bilayer of H-MoSTe (S-Mo-Te from the bottom) in AbA AbA stacking, stacking listed bottom to top, anions in uppercase by HSE06-D3(BJ) on r2SCAN+rVV10 geometries (remark: not checked against measurements; rough, as the gap is nearly or fully closed; sensitive to the layer spacing, which this method didn't relax) => relative stacking energy (AbA BcB set to zero) 159.88 meV per unit cell
bilayer of MoSSe (S-Mo-Se from the bottom) on MoSSe (Se-Mo-S from the bottom) with its upper layer shifted 1/6 of the cell's long diagonal from AbA AbA stacking, at -2% biaxial strain, sites lettered from the bottom, anions in capitals, AbA BcB is at 1/3 by r2SCAN+rVV10 (remark: not checked against measurements) => relative stacking energy (AbA BcB set to zero) 44.09 meV per unit cell, interlayer distance between facing atomic planes 3.444 Å, electrostatic potential jump from the vacuum below to the vacuum above -10.0 mV
bilayer of WSSe (Se-W-S from the bottom) on WSSe (S-W-Se from the bottom) with its upper layer shifted 5/12 of the cell's long diagonal from AbA AbA stacking, at -4% biaxial strain, sites lettered from the bottom, anions in capitals, AbA BcB is at 1/3 by r2SCAN+rVV10 (remark: not checked against measurements) => relative stacking energy (AbA BcB set to zero) 5.91 meV per unit cell, interlayer distance between facing atomic planes 3.432 Å, electrostatic potential jump from the vacuum below to the vacuum above -13.8 mV